Computed values

According to optB88-vdW, a Hg substitutional on Ga (Hg_Ga) (site 1 of 3) in Ga4CuAu3Sr2 in #21 (1/12 substitution) has an electronic density of states near the Fermi level (within about 0.4 eV) of 0.441 states/eV per atom.

At the PET-MAD-S 1.6 (machine-learned potential) level, AlAuS2 in #13 shows a formation enthalpy of -0.83 eV per atom.

According to PBEsol, Sc3Y4 (110) in #139 (slab thickness = 12.1 Å) has a vacuum work function of 2.87 eV.

According to LDA, Mo2BiYN6 in #15 (remark: doubtful: it includes the strain energy of another functional's geometry) has an energy of mixing ΔE_mix (reference states: YMoN3 and BiMoN3, both in space group C2/c) of -19.65 meV/atom.

According to GW (G0W0 from r²SCAN), AlNaSe2 (110) in #122 (slab thickness = 11.7 Å) has a theoretical minimum direct energy gap of 5.017 eV.

According to PBEsol, ReNaO4 (101) in #88 (slab thickness = 9.8 Å) has a theoretical energy band gap of 3.71 eV.

At the SOGGA level, Ti3Zr2Ge4 (100) in #14 (slab thickness = 13.0 Å) shows an electronic density of states near the Fermi level (within about 0.2 eV) of 0.773 states/eV per atom.

According to r2SCAN, ordered Hf0.75Ti0.25P (11-20) in #156 (slab thickness = 3.6 Å) has an electronic density of states near the Fermi level (within about 0.2 eV) of 0.428 states/eV per atom.